Formula; System; Functional; Remark; Result
Ge at the Σ3 (112)[1-10] symmetric tilt grain boundary in fcc Ir; one solute atom per 0.72 nm²; GGA-PBEsol; the same calculation in r2SCAN missed its lab check; energy change on moving the solute from a substitutional site in bulk Ir to the most stable segregation site -0.59 eV
titanium at the coincidence-lattice interface of iridium (111) with the nitrogen-terminated (0001) face of WC-type TaN; most stable interstitial site, one solute atom per 1.02 nm², matched at 16:13 surface cells, rotated by 13.9°, TaN strained by 2.7% and 2.7%; r²SCAN; "not checked against measurements; an idealized interface, with no sites tried inside the TaN"; E_seg relative to a substitutional site in bulk Ir (negative if bound) -1.13 eV
Si at the coincidence interface of Ir(111) with bcc Ta(110); substituting on the most compressed Ir site, one solute atom per 0.77 nm², matched at 6:5 surface cells, rotated by 19.5°, Ta strained by 0.8% and -1.3%; r²SCAN; "not checked against measurements; an idealized interface, with no sites tried inside the Ta"; E_seg relative to a substitutional site in bulk Ir (negative if bound) -0.13 eV